crystal; space group; case; functional; result
ferroelectric alpha-K2ZnBr4; P21; neutral Br vacancy (site 4 of 4), 28-atom cell; WC; "calculated largest energy gap near the Fermi level 2.387 eV; calculated energy of the lowest unoccupied state relative to the highest occupied state 0.688 eV"
Ta6Nb6PdPt3; R3; -; MACE-MPA-0 (machine-learned potential); "Voigt–Reuss–Hill shear modulus 84.44 GPa; E_VRH 224.6 GPa; highest Γ-point phonon frequency of the simulation cell 174.0 cm⁻¹; ΔE_mix vs. R32 Ta3Nb3Pt2 and R32 Ta3Nb3Pd2 -0.820 meV atom⁻¹; Poisson's ratio (Voigt–Reuss–Hill average) 0.330; isotropic aggregate V_P 4.877 km/s"
BaAu3Bi3; P63/m; (0001) surface, 12.0 Å film; WC; D(E) averaged from about 0.2 eV below to about 0.2 eV above E_F 0.259 states/eV per atom
MgFe4Rh5; P4/mmm; (110) surface, 6.3 Å film; HSE03; work function 4.46 eV